Calculated properties

compound & system & theory & remark & result \\
\hline
ferroelectric orthorhombic hafnium oxide & H$_\text{i}$-O$_\text{i}$ complex, charge -1, at a 3-fold site of O, C1 symmetry, atom: the defect's H, with 1 O and 2 Hf as neighbours & r²SCAN & - & largest eigenvalue of the on-site force-constant matrix (all other atoms held fixed) 37.6 eV/Å²; second-largest eigenvalue of the single-atom Hessian (all other atoms frozen) 4.37 eV/Å²; lowest eigenvalue of the single-atom Hessian (all other atoms frozen) 2.85 eV/Å²; harmonic ZPE(H) − ZPE(D) 91 meV \\
zinc-blende gallium arsenide & O$_\text{As}$-H$_\text{i}$ complex, charge 0, C3v symmetry, atom: the defect's H, with 1 Ga as neighbours & r²SCAN & the cell may be too small & largest eigenvalue of the on-site force-constant matrix (all other atoms held fixed) 16.0 eV/Å²; second-largest eigenvalue of the single-atom Hessian (all other atoms frozen) 0.73 eV/Å²; lowest eigenvalue of the single-atom Hessian (all other atoms frozen) 0.72 eV/Å²; harmonic ZPE(H) − ZPE(D) 53 meV \\
zircon-type hafnium silicate & B$_\text{Si}$-P$_\text{Si}$ complex, charge 0, Cs symmetry, atom: the defect's P, with 4 O as neighbours & r²SCAN & - & largest eigenvalue of the on-site force-constant matrix (all other atoms held fixed) 74.9 eV/Å²; second-largest eigenvalue of the single-atom Hessian (all other atoms frozen) 56.9 eV/Å²; lowest eigenvalue of the single-atom Hessian (all other atoms frozen) 56.7 eV/Å² \\